Formula; Space group; System; Method; Remark; Result
Sn4TeS7; P3m1; -; r²SCAN+D3(BJ); -; volume per atom 24.5 A^3/atom
triclinic C12H10AgN12; P-1; -; DFT (LDA); -; D(E) averaged from about 0.4 eV below to about 0.4 eV above EF 0.080 states/eV per atom
monoclinic Ag4GeS8TiZn2; C2; -; hybrid DFT (HSE06); -; calculated bandgap 2.48 eV
orthorhombic Al5Ge4Rh2Y6Zn; Amm2; -; SevenNet-l3i5 (machine-learned potential); without LO-TO splitting; highest-frequency Γ mode without LO–TO splitting 342 cm-1
trigonal Br6GeMn2; P-31m; -; r²SCAN+rVV10; -; formation enthalpy -1.21 eV per atom
TiIrSi; Pnma; -; DFT-PBEsol; -; volume per atom 14.3 A^3/atom
orthorhombic AsIn7N3P3; Imm2; -; DFT-PBEsol; -; formation enthalpy 0.00 eV per atom
monoclinic Ba3Ga4Ge2; C2/m; (001) in-plane biaxial strain of -1.5%; DFT-PBEsol; -; volume per atom 26.9 A^3/atom
tetragonal AgAuIr4Y6; I4/mmm; -; DFT-PBEsol; -; lowest zone-centre optic mode frequency (negative when imaginary) 50.71 cm-1
orthorhombic Ca3CuFe2O8; Pmmm; -; DFT-PBEsol; -; net magnetic moment μ 0.48 Bohr magnetons per atom
Ta4Cu; I4/m; -; DFT-PBEsol; -; volume per atom 16.7 A^3/atom
monoclinic Cu4SSeSi2Te4; Cm; -; PET-OMAD-S (machine-learned potential); -; lowest zone-centre optic mode frequency (negative when imaginary) 38.50 cm-1